First-principles data

crystal	case	theory	remark	reaction energy for uptake of the ligand [eV]
sixfold-coordinated site on ScF3(100)	reaction Sc* + F* + Ga(NMe2)3(g) → Sc(NMe2)* + GaF(NMe2)2(g) at a top Sc atom (originally bonded to 6 F), lateral cell area of 1.62 nm²	r2SCAN+rVV10	not checked against measurements	0.37
α-AlF3(01-12) with one extra AlF3 formula unit	reaction Al(NH2)2* + F* + NH3(g) → Al(NH2)3* + HF(g) at the added Al atom (originally bonded to 5 F), lateral cell area of 1.92 nm²	r2SCAN+rVV10	not checked against measurements	0.65
GaF3(01-12) surface at its five-coordinated site	reaction Ga(acnac)* + F* + Hacnac(g) → Ga(acnac)2* + HF(g) (acnac = 4-iminopent-2-en-2-olate) at a top Ga atom (originally bonded to 5 F), lateral cell area of 2.01 nm²	r2SCAN+rVV10	not checked against measurements; a state may be metastable	0.33
m-HfO2(-111) fluorinated to 18.3 F per nm²	reaction Hf(NH2)3* + F* + NH3(g) → Hf(NH2)4* + HF(g) at a top Hf atom (originally bonded to 6 F; already out on the surface, 6.3 Å from its lattice site), on a reconstructed surface, cell area 1.31 nm²	rev-vdW-DF2//r2SCAN+rVV10	not checked against measurements; the surface has many rebuilt forms, and lower ones may exist; the surface is metastable, as it has a lower form	0.99
fluorinated α-Al2O3(0001), with 10.2 F per nm²	reaction Al* + F* + Hdmae(g) → Al(dmae)* + HF(g) (dmae = 2-dimethylaminoethoxide) at a top Al atom (originally bonded to 3 F and 3 O), in a rebuilt form of the surface, 1.37 nm² cell	rev-vdW-DF2//r2SCAN+rVV10	not checked against measurements; the surface has many rebuilt forms, and lower ones may exist	-2.10
MgF2 (110)	reaction Mg(OCH3)* + F* + CH3OH(g) → Mg(OCH3)2* + HF(g) at a top Mg atom (originally bonded to 5 F), lateral cell area of 1.58 nm²	rev-vdW-DF2//r2SCAN+rVV10	not checked against measurements; a state may be metastable	0.68
CaF2 (111)	reaction Ca* + TMEDA(g) → Ca(TMEDA)* (TMEDA = tetramethylethylenediamine) at a top Ca atom (originally bonded to 7 F), lateral cell area of 1.52 nm²	rev-vdW-DF2//r2SCAN+rVV10	not checked against measurements	-0.79
β-ZrF4(100) bearing one additional ZrF4 unit	reaction ZrI* + F* + SiI4(g) → ZrI2* + SiFI3(g) at the added Zr atom (originally bonded to 6 F), lateral cell area of 1.54 nm²	rev-vdW-DF2//r2SCAN+rVV10	not checked against measurements	-0.10